First-principles data

With GGA-PBE, we obtain for HfNb₃S₈ [P3̄m1, no. 164] (remark: doubtful: it includes the strain energy of another functional's geometry) a formation energy per atom of -1.2 eV per atom. With PBE0@PBE, we obtain for 2H-moly disulfide (at a (0001) biaxial strain of +2.4%) a calculated largest energy gap near the Fermi level of 1.763 eV and a calculated E_gap (HOMO-LUMO) of 1.763 eV. With SevenNet-0+D3(BJ) (machine-learned potential), we obtain for Al3GaB2P6 [Pm] a volume per atom of 17 Å³/atom. Calculations on SnGeO4 [Cmmm] with GGA-PBEsol yield a cell length a of 6.451 angstrom, a b lattice parameter of 6.562 angstrom and a lattice parameter c of 3.060 angstrom. Calculations on the (110) surface of zircon-type ScPO4 [I41/amd] (4.7 Å film) with PW91 yield an IP of 7.9 eV. With SCAN, we obtain for neutral nitrogen in an interstitial position (Nᵢ) in AlB2-type niobium diboride (periodic cell with 24 atoms) an electronic density of states near the Fermi level (within about 0.4 eV) of 0.305 states/eV per atom. With GGA-PBEsol, we obtain for the (110) surface of CsCl-type caesium bromide (film thickness 9.0 Å) an average nearest-neighbor distance of 3.643 angstrom, a film thickness (nucleus to nucleus) of 5.949 angstrom and a shortest nearest-neighbor distance of 3.631 angstrom. With GGA-PBEsol, we obtain for substitutional phosphorus on the silicon site (PSi) (site 2 of 3) in Ge₁₁Si₃ [Cm, no. 8] (site fraction 1/9) (remark: doubtful: it includes the strain energy of another functional's geometry) a substitution energy E_sub of 0.4 eV. Calculations on Cd3SSe2 [P-3m1] with GGA-PBEsol (remark: doubtful) yield an electronic density of states near the Fermi level (within about 0.4 eV) of 0.152 states/eV per atom. With r²SCAN, we obtain for the (001) surface of GeSiO4 [P2/c] (7.0 Å film) an IP of 7.6 eV. Calculations on TiNbRh5Cu2Al5 [P4mm] with GGA-PBE yield an electronic density of states near the Fermi level (within about 0.4 eV) of 0.464 states/eV per atom. Calculations on a neutral S-on-Zr antisite in a sheet of ZrS2 (under -0.75% of biaxial strain in its plane, 36-atom cell) with DFT-LDA (remark: doubtful) yield an IP of 6.7 eV.